Calculations on Ni3Pd3Fe2 in #47 (-3% equibiaxial strain in (001)) with PBEsol+SOC yield a density of states within about 0.2 eV of the Fermi level of 0.833 states/eV per atom, a largest spin moment on one atom of 3.032 μB and a largest orbital moment on one atom, in size of 0.061 μB.

Calculations on Re2LaB2 in #139 with OFR2 yield a density of states within about 0.2 eV of the Fermi level of 0.478 states/eV per atom.